First-principles data

compound & symmetry & system & method & remark & result & measured \\
\hline
KMgH3 & Pm-3m & +1.5% biaxial strain in the (001) plane, other dimensions held & PBE & - & lowest optical phonon at the zone centre (negative if imaginary) 173.6 cm⁻¹ & - \\
trigonal CdZnSSe & P3m1, no. 156 & - & vdW-DF2 & - & lowest optical phonon at the zone centre (negative if imaginary) 48.72 cm⁻¹ & - \\
trigonal Sc2YN3 & P-3m1, no. 164 & - & PET-OMat-S (machine-learned potential) & - & lowest optical phonon at the zone centre (negative if imaginary) 92.29 cm⁻¹ & - \\
fluorite-type CoSi2 & Fm-3m, no. 225 & -4.5% (001) biaxial strain, out-of-plane dimension fixed & AM05 & - & lowest optical phonon at the zone centre (negative if imaginary) 387.6 cm⁻¹ & - \\
hexagonal HfN & P6_3/mmc, no. 194 & under an applied pressure of 10 GPa & PBE & - & lowest optical phonon at the zone centre (negative if imaginary) 134.3 cm⁻¹ & - \\
orthorhombic Ag2PdO2 & Immm, no. 71 & under an applied pressure of 4 GPa & PBE & - & lowest optical phonon at the zone centre (negative if imaginary) 31.08 cm⁻¹ & - \\
rhombohedral LaAlO3 & - & +1.5% [11-20] uniaxial strain & PBEsol & - & lowest optical phonon at the zone centre (negative if imaginary) 56.66 cm⁻¹ & - \\
orthorhombic InTaO4 & Cmmm, no. 65 & biaxial ε∥ = +1%, (100) plane & PBE & - & lowest optical phonon at the zone centre (negative if imaginary) -77.17 cm⁻¹; mean electronic relative permittivity 5.036; long-wavelength refractive index (mean over directions) 2.244 & - \\
rhombohedral Pb6ZnSe7 & R-3m, no. 166 & - & GFN1-xTB (tight binding) & - & lowest optical phonon at the zone centre (negative if imaginary) -25.33 cm⁻¹ & - \\
hexagonal LiInO2 & P-6m2, no. 187 & - & MACE-MPA-0 (machine-learned potential) & - & lowest optical phonon at the zone centre (negative if imaginary) 190.2 cm⁻¹ & - \\
MoS2 & - & 2D form, +4% equibiaxial in-plane strain & PBE & - & lowest optical phonon at the zone centre (negative if imaginary) 261.7 cm⁻¹ & - \\
tetragonal Ga2AsBi & P-4m2, no. 115 & - & AM05 & - & lowest optical phonon at the zone centre (negative if imaginary) 46.66 cm⁻¹ & - \\
cubic Mg4TiSnO8 & F-43m, no. 216 & - & rigid-ion Morse (force field) & - & lowest optical phonon at the zone centre (negative if imaginary) 153.9 cm⁻¹ & - \\
Cs2O6IBr & Cm & -3% biaxial strain in the (001) plane, other dimensions held & PBEsol & - & lowest optical phonon at the zone centre (negative if imaginary) 58.07 cm⁻¹; mean electronic relative permittivity 3.621; long-wavelength refractive index (mean over directions) 1.903 & - \\
NbSiC2 & P3m1 & - & PET-OMat-S (machine-learned potential) & - & lowest optical phonon at the zone centre (negative if imaginary) 65.34 cm⁻¹ & - \\
Ag2H6SeSO10 & P1 & - & PBEsol & - & lowest optical phonon at the zone centre (negative if imaginary) 41.25 cm⁻¹; mean electronic relative permittivity 2.947; long-wavelength refractive index (mean over directions) 1.717 & - \\
tetragonal BaFCl & P4/nmm, no. 129 & lattice parameters set to BaFBr values & PBE & - & lowest optical phonon at the zone centre (negative if imaginary) 67.49 cm⁻¹; mean electronic relative permittivity 2.801; long-wavelength refractive index (mean over directions) 1.673; birefringence (extraordinary less ordinary index) -0.018 & unstrained BaFCl (tetragonal, P4/nmm): refractive index = 1.64 (single value) \\
trigonal Hg2AsCl & P3m1, no. 156 & - & SevenNet-0 (machine-learned potential) & - & lowest optical phonon at the zone centre (negative if imaginary) -70.68 cm⁻¹ & - \\
tetragonal Ti2CoCu & P4/mmm, no. 123 & - & EAM (force field) & - & lowest optical phonon at the zone centre (negative if imaginary) 170.3 cm⁻¹ & - \\
CdHgSe2 & P3m1 & -1.2% uniaxial strain along [1-100] & PET-OMAD-S (machine-learned potential) & - & lowest optical phonon at the zone centre (negative if imaginary) 23.87 cm⁻¹ & - \\
hexagonal Y2O3 & P-3m1, no. 164 & biaxial ε∥ = -1%, (10-10) plane & PBEsol & - & lowest optical phonon at the zone centre (negative if imaginary) 142.2 cm⁻¹ & - \\
rhombohedral BaSrHf2O6 & R3m, no. 160 & - & MACE-MPA-0 (machine-learned potential) & doubtful & lowest optical phonon at the zone centre (negative if imaginary) -117.8 cm⁻¹ & - \\
marcasite-type FeSe2 & Pnnm, no. 58 & +3% [001] uniaxial strain & PBEsol & doubtful & lowest optical phonon at the zone centre (negative if imaginary) 150.3 cm⁻¹ & - \\
tetragonal AgAu2N & P4/mmm, no. 123 & biaxial ε∥ = -1%, (001) plane & PBE & - & lowest optical phonon at the zone centre (negative if imaginary) -40.75 cm⁻¹ & - \\